[GGA-PBEsol] Mg4La2PtAg (Amm2), (010) surface, 11.0 Å film: calculated band gap = 0.00 eV
[HISS] CuBiO₃(100) slab (Pnma), 13.2 Å film: calculated band gap = 0.00 eV
[HSE12s] Hf₂SnS₆ (P3̄1m), atomically thin sheet, 3 layers: calculated band gap = 1.63 eV
[HSE] RhInBi(110) slab (F4̄3m), 11.4 Å film: calculated band gap = 0.00 eV
[r²SCAN] ordered W₀.₅Mo₀.₅TeS₀.₅Se₀.₅, atomically thin sheet: calculated band gap = 1.38 eV
[HSE] CaScBi₂(101̄0) slab (R3̄m), 12.2 Å film: calculated band gap = 0.00 eV
[HSE] ordered Sn₃.₅Ge₀.₅Si₃C (Pm): calculated band gap = 0.00 eV
[GGA-PBEsol] ordered BAl₀.₅In₂.₅Sb₂As₂ (Imm2): calculated band gap = 0.00 eV
[HSE12s] NiAs-type MgTe (P63/mmc): calculated band gap = 1.40 eV [lab value: MgTe (phase not stated): band gap 3.5 eV (approximate value)]
[GW (G₀W₀@PBEsol)] tetragonal NaAlH₄(101) slab, 4.5 Å film (remark: doubtful): calculated band gap = 8.37 eV
[HISS] Li2ZnGeO4 (Pmn21): calculated band gap = 6.02 eV
[r²SCAN] Nb₂WRuO₈(010) slab (Cmmm), 10.3 Å film: calculated band gap = 0.00 eV